Simulation summary

r²SCAN+rVV10 run on (001)-oriented polar orthorhombic Hf0.5Zr0.5O2 (space group Pca2_1) between short-circuited (110)-oriented molybdenum electrodes, 8 cation planes thick, ordered alloy, bcc Mo strained to fit the film, abrupt single-domain model, polarization counted from cubic fluorite, with Ta in place of all the outermost cations and 1/2 O added for each outermost cation at its top interface, at the bottom electrode (remark: this method missed its lab check; includes any change in the interface's bonding) finished: change in the interfacial barrier E_C − E_F on ferroelectric switching (P away from minus toward the electrode) = 0.10 eV, effective screening length = 0.009 Å
TASK on r²SCAN+rVV10 geometries run on a shorted capacitor of polar (Pca21) ZrO2 (001) between N-ended TiN(111) electrodes, 8 cation planes thick, rock-salt TiN strained to fit the film, abrupt single-domain model, polarization counted from cubic fluorite (remark: the same calculation in r2SCAN+rVV10 missed its lab check; an electrode reconstructed; includes any change in the interface's bonding) finished: change in the interfacial barrier E_C − E_F on ferroelectric switching (P away from minus toward the electrode) = -1.69 eV
LDA on r²SCAN+rVV10 geometries run on short-circuited Mo(110)/wurtzite Al0.67Sc0.33N(0001)/Mo(110) capacitor, 8 cation planes thick, ordered alloy with zigzag chains of the rarer cation, bcc Mo strained to fit the film, abrupt single-domain model, with Ta in place of the metal of the electrode's first plane at its top interface, at the bottom electrode (remark: the same calculation in r2SCAN+rVV10 missed its lab check; includes any change in the interface's bonding) finished: change in the interfacial barrier E_C − E_F on ferroelectric switching (P away from minus toward the electrode) = -0.37 eV
PBEsol on r²SCAN+rVV10 geometries run on orthorhombic (Pca2_1) Hf0.5Zr0.5O2(001) ferroelectric capacitor with Ti-terminated TiN(111) electrodes at zero bias, 8 cation planes thick, ordered alloy, rock-salt TiN strained to fit the film, abrupt single-domain model, polarization counted from cubic fluorite, with Zr in place of all the outermost cations at its top interface, at the top electrode (remark: the same calculation in r2SCAN+rVV10 missed its lab check; electrons in the film probably pin an interface's barrier; includes any change in the interface's bonding) finished: change in the interfacial barrier E_C − E_F on ferroelectric switching (P away from minus toward the electrode) = 0.52 eV
RPBE on r²SCAN+rVV10 geometries run on orthorhombic (Pca2_1) Hf0.5Zr0.5O2(001) ferroelectric capacitor with Ta-terminated TaN(111) electrodes at zero bias, 8 cation planes thick, ordered alloy, rock-salt TaN strained to fit the film, abrupt single-domain model, polarization counted from cubic fluorite, with 1 O added for each outermost cation at its top interface, at the top electrode (remark: the same calculation in r2SCAN+rVV10 missed its lab check; an electrode reconstructed; includes any change in the interface's bonding) finished: change in the interfacial barrier E_C − E_F on ferroelectric switching (P away from minus toward the electrode) = 0.11 eV
PBEsol on r²SCAN+rVV10 geometries run on (001)-oriented polar orthorhombic Hf0.5Zr0.5O2 (space group Pca2_1) between short-circuited (110)-oriented tungsten electrodes, 8 cation planes thick, ordered alloy, bcc W strained to fit the film, abrupt single-domain model, polarization counted from cubic fluorite, with Sr in place of all the outermost cations and 1 O removed for each outermost cation at its top interface, at the top electrode (remark: the same calculation in r2SCAN+rVV10 missed its lab check; includes any change in the interface's bonding) finished: change in the interfacial barrier E_C − E_F on ferroelectric switching (P away from minus toward the electrode) = -1.45 eV